Calculated properties

isotropic Eliashberg theory in r2SCAN predicts that NdRh3B2 (P6/mmm) has a superconducting critical temperature Tc (isotropic Migdal–Eliashberg, r2SCAN, with any spin–orbit coupling correction) of 4.0 K.
DFT (r2SCAN) gives Dy2Cr2C3 (#12) a formation enthalpy of -0.37 eV atom⁻¹.